Calculated properties

Within MACE-MPA-0 (machine-learned potential), Cu1 La1 Ni1 P2 (space group I-4m2) is found to have a heat of formation of -0.87 eV/atom.

As2 Cu1 Hg2 O8 (space group P-1) was studied in r2SCAN, where its heat of formation equals -1.00 eV/atom.

Within LDA, Cs1 I6 K1 La1 Rb1 (space group R3) (remark: doubtful: it includes the strain energy of another functional's geometry) is found to have a heat of formation of -1.76 eV/atom.

Within BLYP, CaInMnF6 (space group P312) (remark: doubtful: it includes the strain energy of another functional's geometry) is found to have a heat of formation of -2.90 eV/atom.

Within AM05, Ag2 Ru5 (space group I4/mmm) (remark: doubtful: it includes the strain energy of another functional's geometry) is found to have a heat of formation of 0.24 eV/atom.

Within PBEsol, Ba1 Br1 Ca1 Sb1 (space group R-3m) is found to have a heat of formation of -1.56 eV/atom.

Ge1 H2 Rb1 (space group C2) was studied in BEEF-vdW, where its heat of formation equals -0.15 eV/atom.

Ag4 Pd1 Sr1 (space group P-6m2) was studied in r2SCAN+SOC, where its heat of formation equals -0.28 eV/atom.

Within vdW-DF3-opt1, Ag1 Cu2 (space group Cmcm) (remark: doubtful: it includes the strain energy of another functional's geometry) is found to have a heat of formation of 0.10 eV/atom.

Ag3 Pd2 (space group C2/m) was studied in PBEsol, where its heat of formation equals -0.05 eV/atom.

La2 Sb1 Se1 (space group P4/mmm) was studied in PBEsol, where its heat of formation equals -1.63 eV/atom.

SnCdSe2 (space group Pmmn) was studied in r2SCAN+rVV10, where its heat of formation equals -0.45 eV/atom.

Within MS2, Ba6 S2 Se3 Te1 (space group C2/m) (remark: doubtful: it includes the strain energy of another functional's geometry) is found to have a heat of formation of -2.17 eV/atom.

Within LDA, Bi2 Co1 O6 (space group P-31m) (remark: doubtful: it includes the strain energy of another functional's geometry) is found to have a heat of formation of -0.96 eV/atom.

ordered Sb2STe1.5Se0.5 (space group Pm) was studied in r2SCAN+D3(BJ), where its heat of formation equals -0.23 eV/atom.

Ag1 Cl4 H2 Rb1 (space group I222) was studied in PBEsol, where its heat of formation equals -0.92 eV/atom.